crystal  space group  system  theory  remark  result
Ga2S2Te  I41md  Hf substituting for Ga, 1 in 16  HSE06  -  a 7.198 Å; cell length c 10.38 Å; avg. dopant–NN distance (4 neighbors) 2.535 Å; volume change per atom 1.972 %
InNiLa  P31m  magnesium replacing indium (MgIn), substituted fraction x = 1/9  r2SCAN+SOC  doubtful: it includes the strain energy of another functional's geometry  substitution energy 0.8 eV
Pd2PtBa  C2/m  -  HSE06  -  density of states N(E) averaged over approximately E_F ± 0.4 eV 0.405 states/eV per atom
BaS3  Aea2  (010)-oriented surface, 8.6 Å thick layer  HISS+SOC  doubtful: it includes the strain energy of another functional's geometry  specific surface energy 0.2 J/m²
Au4Cu  I4/m  (100) surface, 6.4 Å film  HSE06  -  computed band-gap energy 0.0 eV
Zn3Hg2Se3Te2  Cm  iron replacing zinc (FeZn) (site 1 of 3), substituted fraction x = 1/9  PBEsol  -  substitution energy 1.6 eV
Zr3Ge2  P4/mbm  -  optB88-vdW  -  ΔE_f -0.8 eV/atom
Ta2CSb2  R-3m  freestanding sheet, 1 monolayer  rVV10  -  ΔE_f -0.2 eV/atom
ZnHg2MgS4  P3m1  lithium replacing mercury (LiHg) (site 2 of 2), substituted fraction x = 1/8  r2SCAN  doubtful: the moment doesn't fit the electron count, so bands are partly filled on this k-mesh  cell spin magnetic moment 0.555 μ_B; highest spin moment of any atom 0.069 μ_B
Pd7MgSb2As2  C2/m  (001)-oriented surface, 15.0 Å thick layer  HSE06  doubtful: it includes the strain energy of another functional's geometry  specific surface energy 1.2 J/m²
Pb7MgS8  C2/m  -  r2SCAN  -  atomic volume 26 Å³/atom
SnAlZn2Ba  I4mm  (100)-oriented surface, 6.9 Å thick layer  rMS-RPBEl  -  electron work function 3.4 eV